{"formula": "hexagonal Ag3Li3Sn(41-50) surface", "sg": "P63/m, no. 176", "xc": "r2SCAN+rVV10", "workfunction [eV]": 3.41}